Computed values

Vanadium (V, which isn't a vacancy) on Mg's site in MgO (Fm-3m) (charge 0, spin 3/2, about Oh symmetry, nucleus: V with 6 O at 2.14 Å, part of the defect and with the most spin) was studied in PBEsol on HSE06 geometries (remark: not checked against measurements), where its vanadium-51 quadrupolar coupling CQ equals 0.00 MHz.

Within PBEsol on HSE06 geometries, vanadium replacing Ti in anatase titanium dioxide (charge 0, spin 1/2, about Cs symmetry, nucleus: V with 6 O at 1.77 to 2.08 Å, part of the defect and with the most spin) (remark: not checked against measurements) is found to have a vanadium-51 quadrupolar coupling CQ of -3.92 MHz.

Within DD-PBE0 on HSE06 geometries, vanadium replacing La in hexagonal lanthana (No. 164) (charge 0, spin 1, about C3v symmetry, nucleus: V with 4 O at 1.91 to 1.97 Å, part of the defect and with the most spin) (remark: not checked against measurements) is found to have a vanadium-51 quadrupolar coupling CQ of 1.37 MHz.

Within HSE, vanadium replacing Si adjacent to Mg replacing Si in 4H-silicon carbide (4H polytype, charge 0, spin 1/2, on the hexagonal site of Si and the quasi-cubic site of Si, about C1 symmetry, nucleus: V with 4 C at 1.82 to 1.94 Å, part of the defect, 4.98 Å from the atom with the most spin) (remark: not checked against measurements) is found to have a vanadium-51 quadrupolar coupling CQ of 3.33 MHz and an asymmetry parameter η of 0.26.

Within DD-PBE0 on HSE06 geometries, vanadium replacing Ge in rutile germania (charge -1, spin 1, about D2h symmetry, nucleus: V with 6 O at 1.97 Å, part of the defect and with the most spin) (remark: not checked against measurements) is found to have a vanadium-51 quadrupolar coupling CQ of 10.1 MHz.

Within HSE, vanadium replacing Zn in wurtzite zinc oxide (charge +1, spin 1, about C3v symmetry, nucleus: V with 4 O at 1.91 to 1.92 Å, part of the defect and with the most spin) (remark: not checked against measurements) is found to have a vanadium-51 quadrupolar coupling CQ of 0.00 MHz.

Within r2SCAN on HSE06 geometries, vanadium replacing B in boron nitride (BN) (No. 216) (charge 0, spin 1, about Td symmetry, nucleus: V with 4 N at 1.83 Å, part of the defect and with the most spin) (remark: not checked against measurements) is found to have a vanadium-51 quadrupolar coupling CQ of 0.00 MHz.